DFT results

| crystal | system | theory | remark | result |
|---|---|---|---|---|
| (0001) face of alpha-quartz SiO2 bearing 9.7 geminal silanols per square nanometer | etch step (*O)2SiCl2 + Cl2(g) → (*O)SiCl3 + *OCl (Cl2 breaking the Si-O back bond), simulation cell of 1.44 nm² | transition-state theory on r²SCAN+rVV10 | this method missed its lab check on barriers; a lower path may exist | log10(r/s⁻¹) for barrier crossing per vacant site from the gas at 1 Torr and 25 °C -38.2; log10(r/s⁻¹) for barrier crossing per vacant site from the gas at 1 Torr and 250 °C -21.1; log10(r/s⁻¹) for barrier crossing per vacant site from the gas at 1 Torr and 600 °C -11.8; log₁₀ of the surface reaction rate constant k (s⁻¹) from the adsorbed state at 25 °C -33.1; log₁₀ of the surface reaction rate constant k (s⁻¹) from the adsorbed state at 250 °C -14.1; log₁₀ of the surface reaction rate constant k (s⁻¹) from the adsorbed state at 600 °C -4.0 |
| amorphous InGaZnO4 | O atom (bonded to 2 In and 2 Zn; 3.70 Å from the defect) at an O vacancy holding two H (charge +2; as one H on metal and a hydroxyl; the missing O was bonded to 2 In, 1 Ga and 1 Zn; nearest metals In at 2.0 Å, Zn at 2.1 Å, Ga at 2.3 Å, In at 2.8 Å and Zn at 3.2 Å) | HSE06 on r²SCAN geometries | such values missed their lab check; a learned potential made the glass | C_Q(¹⁷O) -3.23 MHz |